optB86b-vdW gives Al5P2AsSb2 in Imm2 (remark: doubtful: it includes the strain energy of another functional's geometry) an energy of formation of -0.38 eV per atom.
SOGGA gives Nb2O2F3 in C2/c, #15 (remark: doubtful: it includes the strain energy of another functional's geometry) an energy of formation of -2.75 eV per atom.
rVV10 predicts that Hf3SnSe6Te2 in Cm, #8 has an energy of formation of -0.90 eV per atom.
PBEsol predicts that Ru6GaGe in P-6m2, #187 has an energy of formation of 0.09 eV per atom.